DFT results

When the reaction O-Si(nPr)Cl2* + H2O → O-SiCl2(OH)* + C3H8 (co-reactant's ligand exchange; following O-H* + Si(nPr)Cl3 → O-Si(nPr)Cl2* + HCl; the grafted Si is bonded to one O of the surface) on hydroxylated α-cristobalite SiO2(101) with 4.9 single silanols per nm² (1.63 nm² simulation cell) is calculated with r2SCAN+rVV10, the r(Si-O), bond formed, in the product geometry is 1.59 angstrom.